[ωB97X-D3(BJ)] the reactant complex of the gas-phase abstraction Ru(C2H5)Cp(CO)2 + F → Ru(C2H4)Cp(CO)2 + HF, doublet: length of the C–H bond that is cleaved in the reaction = 1.10 Å, MBO of the C–H bond that breaks in the reaction = 0.96, r_F–H (bond formed during the reaction) = 2.92 Å, MBO(F–H) for the bond formed during the reaction = 0.00
[ωB97X-D3(BJ)] reactant complex of the gas-phase abstraction Pt(CH3)3Cp + CH3 → Pt(CH2)(CH3)2Cp + CH4, doublet state: length of the C–H bond that is cleaved in the reaction = 1.10 Å, MBO of the C–H bond that breaks in the reaction = 0.95, r_C–H (bond formed during the reaction) = 3.07 Å, MBO(C–H) for the bond formed during the reaction = 0.00
[ωB97X-D3(BJ)] reactant complex of the gas-phase abstraction Rh(C2H4)2(acac) + O → Rh(CH3C(O)CHC(CH2)O)(C2H4)2 + OH, triplet; acac: acetylacetonate: length of the C–H bond that is cleaved in the reaction = 1.10 Å, MBO of the C–H bond that breaks in the reaction = 0.95, r_O–H (bond formed during the reaction) = 4.31 Å, MBO(O–H) for the bond formed during the reaction = 0.00
[ωB97X-D3(BJ)] the reactant complex of the gas-phase abstraction Rh(C2H4)2(acac) + Br → Rh(CH3C(O)CHC(CH2)O)(C2H4)2 + HBr, doublet; acac: acetylacetonate: length of the C–H bond that is cleaved in the reaction = 1.10 Å, MBO of the C–H bond that breaks in the reaction = 0.95, r_Br–H (bond formed during the reaction) = 4.37 Å, MBO(Br–H) for the bond formed during the reaction = 0.00
[ωB97X-D3(BJ)] the gas-phase abstraction Ir(MeCp)(chd) + Cl → Ir(cyclo[CH2CHCHCHCHCH])(MeCp) + HCl, chd: 1,3-cyclohexadiene: length of the reacting C–H bond in the first reactant = 1.11 Å, first-reactant Mayer bond order for the C–H bond that undergoes reaction = 0.93, net charge on the Ir atom in reactant 1 by Hirshfeld partitioning = 0.15 e, q(C) at the reaction center of reactant 1 (Hirshfeld) = -0.08 e
[ωB97X-D3(BJ)] transition state of the gas-phase abstraction Ru(MeCp)2 + O → Ru(cyclo[C(CH2)CHCHCHCH])(MeCp) + OH, on the triplet potential energy surface: r(C–H) for the bond being broken = 1.25 Å, Mayer bond order of the breaking C–H bond = 0.64, distance between the O and H atoms of the bond being made = 1.29 Å, BO_Mayer(O–H) of the forming bond = 0.40
[ωB97X-D3(BJ)] the transition state of the gas-phase abstraction Hf(CH3O)4 + NH2 → Hf(CH3O)3(HCHO) + NH3, doublet path: r(C–H) for the bond being broken = 1.20 Å, Mayer bond order of the breaking C–H bond = 0.72, distance between the N and H atoms of the bond being made = 1.55 Å, BO_Mayer(N–H) of the forming bond = 0.27
[ωB97X-D3(BJ)] pre-reaction adduct of the vapor-phase abstraction Hf(N(CH3)2)4 + CH3 → Hf(CH3NCH2)(N(CH3)2)3 + CH4, doublet state: length of the C–H bond that is cleaved in the reaction = 1.11 Å, MBO of the C–H bond that breaks in the reaction = 0.93, r_C–H (bond formed during the reaction) = 2.64 Å, MBO(C–H) for the bond formed during the reaction = 0.03